First-principles data

We ran r2SCAN+U on the (001) surface plane of VCuO₂ (C2/m, #12) (on: cation) and found that its adsorption energy E_ads of CO on a surface metal or metalloid cation is -1.70 eV. When Zr₇HgSr₁₆O₃₂ (P1̄, #2) is calculated with r2SCAN0 (remark: the magnetic order is undecided), the largest local moment is 0.49 μ_B and the magnetic polarization J is 0.03 T. We ran r2SCAN+rVV10 on the (010) surface plane of BaSiN₂ (Cmce, #64) and found that its ionisation potential from a semi-local functional is 1.72 eV and its electron affinity (semilocal DFT) is -1.68 eV. We ran r2SCAN+U+rVV10 on AlMn₃I₇ (R3̄, #148) and found that its theoretical density is 4.37 g/cc and its signed distance to the hull of all other phases (positive above) is 156 meV/atom.